Calculated properties

| crystal | symmetry | case | functional | remark | result |
|---|---|---|---|---|---|
| Ga5PAs4 | I-4m2 | (100) surface, 6.0 Å film | WC | doubtful: it includes the strain energy of another functional's geometry | γ_surf 0.8 J/m^2 |
| Sr₃IrO₆ | C2/m, #12 | - | r²SCAN | - | maximum local spin moment 1.665 μB |